Formula, Space group, System, Functional, Remark, Result
elemental ruthenium, -, "(111) thin film, ~11 Å thick, outermost Ru replaced by Au", GGA-PBEsol, -, work function φ 5.30 eV
WSiC2, "P3m1, trigonal", -, GGA-PBEsol, -, formation energy from the elements 0.22 eV/atom
ordered GaP0.2As0.8, "R3m, rhombohedral", -, GGA-PBE, -, lowest zone-center optical phonon frequency (negative if imaginary) 43.50 cm^-1
ordered In0.8Al0.2As, "R3m, rhombohedral", -, PET-MAD-S 1.6 (machine-learned potential), -, Voigt–Reuss–Hill shear modulus 26.93 GPa; Young's modulus (Voigt–Reuss–Hill average) 70.02 GPa; elastic stiffness coefficient c11 99.44 GPa; elastic stiffness coefficient c12 40.76 GPa; elastic stiffness coefficient c13 33.27 GPa; elastic stiffness coefficient c33 111.5 GPa
ordered Hf0.5Zr0.5C, "R-3m, rhombohedral", "neutral O interstitial defect, 28-atom cell, chemical potentials of the pure elements", GGA-PBE, doubtful: it includes the strain energy of another functional's geometry, formation energy E_f 1.28 eV
calcium platinum oxide CaPt3O4, "Pm-3n, cubic", -, MACE-MPA-0 (machine-learned potential), -, mean atomic volume 12.5 Å³/atom
calcium aluminum silicide CaAl2Si2, "P-3m1, trigonal", "neutral Ca vacancy defect, referenced to the elemental phases, 30 atoms per supercell, biaxial ε_∥ = +1% in (0001)", DFT-LDA, doubtful: it includes the strain energy of another functional's geometry, formation energy E_f 3.78 eV
willemite-II trisilicon tetranitride, -, "substitutional C on the N site, 1 of 16 replaced", GGA-PBEsol, -, a 6.483 Å; avg. dopant–NN distance (3 neighbors) 1.823 Å; per-atom volume change ΔV/V_0 1.197 %